HfN [Fm-3m], He trapped at a vacancy of Hf, He next to 6 N by r2SCAN meta-GGA -> shortest He-N interatomic distance 2.35 Å, d(He–V_Hf) with the vacancy at the nearest ideal Hf site 0.00 Å